With r2SCAN+D3(BJ), we obtain for Pd4Te3SeBr8 (Cm) (on the lattice of Pd4Te3SeI8) a directionally averaged hole effective mass (harmonic mean) of 2.418 m₀.